First-principles data

- interstitial O near the a-Hf₀.₅Zr₀.₅O₂/a-SiO₂ interface, site 4.0 Å deep on the a-Hf₀.₅Zr₀.₅O₂ side of interface 1, coordination 3 Hf + 1 O for q = +2, 1 Hf + 1 Si for q = -2: HSE (remark: one site in one model; shallow levels aren't counted; includes a wider rearrangement of the stack; a charge that is stable in HSE06 wasn't tried in r2SCAN; the defect moves or rebonds away from this site; its depth differs with its charge) stable charge with the Fermi level at the VBM of amorphous Hf0.5Zr0.5O2 2 e, stable charge with the Fermi level at the CBM of amorphous Hf0.5Zr0.5O2 -2 e